Simulation summary

Within mBEEF, Al₃BNP₃ in Cm, No. 8 is found to have a mean electron effective mass of 0.24 electron masses.